Compound	Space group	System	Method	Remark	Work function [eV]
ScPtAgIn	-	slab cut parallel to the (110) plane, t ≈ 12 Å, outermost Ag atoms replaced with Li	HSE06	-	3.20
(100) Pb$_4$SnSe$_5$ surface	Immm	d$_{slab}$ = 6.4 Å	PBEsol	-	4.44
(001) MnAu$_8$Cu$_2$ surface	C2/m	d$_{slab}$ = 12.1 Å	BEEF-vdW	-	4.82
SrAu6Si	R-3m	(10-10) surface, 3.9 Å film	PBEsol	-	4.26
(10-10) Zr$_2$Ni$_4$ZnAl surface	P-3m1	d$_{slab}$ = 10.5 Å	HISS	-	3.65
(101) AuPb$_3$ surface	I-42m	d$_{slab}$ = 8.0 Å	HSE12s	-	3.76
(100) Mg$_4$ScSe$_5$ surface	I4/mmm	d$_{slab}$ = 7.7 Å	MGGAC	-	3.09
ScNiP	Pnma	(010) surface, 7.4 Å film	vdW-DF3-opt2	-	4.17
(0001) Pd$_3$In surface	P6$_3$/mmc	d$_{slab}$ = 9.1 Å	r2SCAN	-	4.82
(110) Zr$_2$NbAu surface	P4/mmm	d$_{slab}$ = 9.7 Å	rev-vdW-DF2	-	4.29
(11-20) AgCrTe$_2$ surface	R-3m	d$_{slab}$ = 3.9 Å	r2SCAN	-	5.25
LaPtInGa2	P4/nmm	(100) surface, 8.8 Å film	HISS+SOC	-	4.08
(010) Sr$_4$RhAg surface	C2/c	d$_{slab}$ = 14.4 Å	HSE06	-	2.60
EuCuOSe	P4/nmm	(100) surface, 7.8 Å film	HSE06	-	4.22
(100) Ca$_2$Pd$_3$ surface	P4/mbm	d$_{slab}$ = 14.0 Å	r2SCAN	-	3.15
(11-20) TiPo surface	P6$_3$/mmc	d$_{slab}$ = 9.3 Å	r2SCAN	-	3.78
(10-11) MgZr$_2$ surface	C2/m	d$_{slab}$ = 8.2 Å	MGGAC	-	3.83
VCr5	Cmmm	(010) surface, 12.0 Å film	HSE06	-	4.88
(110) Ti$_2$CrRh surface	P4/mmm	d$_{slab}$ = 6.4 Å	LDA	doubtful	4.72
NbWTe4	-	two-dimensional (2D) nanosheet	r2SCAN+rVV10	-	5.12
Rh3In	Pmmn	(100) surface, 4.5 Å film	HSE12	-	4.59
CaZnSn	P63mc	(10-10) surface, 12.0 Å film	PBEsol	-	4.25
(10-10) ScCuIn surface	P-62m	d$_{slab}$ = 6.3 Å	PBEsol	-	3.84
(110) ScNi$_2$Zn surface	P4/mmm	d$_{slab}$ = 8.8 Å	LDA	-	4.14